Computed values

We ran r²SCAN on the point defect Ni_i in ordered Ga0.75Al0.25P (P-43m) (ordered phase of the alloy) and found that its Bader charge of the Ni atom (defect charge +1) is 0.20 e and its Bader charge of the Ni atom (defect charge 0) is 0.00 e.
When the point defect Ni_Al in ordered In0.25Al0.75P (P-43m) (ordered phase of the alloy) is calculated with r²SCAN (remark: this charge state isn't settled), the Bader charge of the Ni atom (defect charge +1) is 0.30 e.